{"compound": "Cr₃Si₄", "space_group": "I4/mmm, tetragonal", "system": "(110) slab, 6.4 Å film", "method": "PBEsol", "surface energy [J/m2]": 2.04}
{"compound": "V2WSi5Ge", "space_group": "C2", "method": "MACE-MPA-0 (machine-learned potential)", "shear modulus (Hill average) [GPa]": 155.8, "Young's modulus (Hill average) [GPa]": 381.2, "highest zone-centre vibration of the computed cell [cm⁻¹]": 418.7, "energy of mixing from V2WSi6 and V2WGe6 in the C222 structure [meV/atom]": 21.32, "Poisson's ratio (Hill average)": 0.224, "longitudinal speed of sound in a polycrystal [km/s]": 7.920}
{"compound": "CaZn₂P₂", "space_group": "P3̄m1, trigonal", "system": "(101̄1) slab, 9.2 Å film", "method": "PBEsol", "surface energy [J/m2]": 1.04}
{"compound": "Sc2ZrIr9", "space_group": "P4/mmm", "system": "neutral N interstitial, 24-atom cell, from the pure elements", "method": "N12", "remark": "doubtful: it includes the strain energy of another functional's geometry", "defect formation energy [eV]": 0.86}
{"compound": "Sc₂MnNi₂", "space_group": "C2/m, monoclinic", "system": "Fe dopant on a Ni site (FeNi), 1 in 12", "method": "HSE06", "remark": "doubtful: it includes the strain energy of another functional's geometry", "substitution energy [eV]": 1.90}
{"compound": "Y₃SbO₇", "space_group": "Cmcm, orthorhombic", "system": "Sn dopant on a Sb site (SnSb), 1 in 4", "method": "r²SCAN", "remark": "doubtful", "substitution energy [eV]": 1.63}
{"compound": "CuZn₃Ga", "space_group": "Cmcm, orthorhombic", "system": "(110) slab, 8.1 Å film", "method": "vdW-DF-C09", "remark": "doubtful: it includes the strain energy of another functional's geometry", "surface energy [J/m2]": 1.49}
{"compound": "MgZnS2", "space_group": "Pnma", "method": "SG4", "computed band gap [eV]": 2.38}
{"compound": "HgWO₄", "space_group": "C2/c, monoclinic", "system": "S dopant on an O site (SO) (4-fold site), 1 in 16", "method": "r²SCAN", "substitution energy [eV]": 2.54}
{"compound": "Cu₇Ag", "space_group": "P6̄m2, hexagonal", "method": "EAM (force field)", "volume [Å³/atom]": 12.6}
{"compound": "V₂TiMoS₈", "space_group": "Pmm2, orthorhombic", "system": "Cd dopant on a vanadium site (Cd(V)) (site 2 of 2), 1 in 4", "method": "r²SCAN+rVV10", "substitution energy [eV]": 5.06}
{"compound": "MnBe5Te6", "space_group": "Cm", "method": "r²SCAN", "mean electron mass [m_e]": 0.62}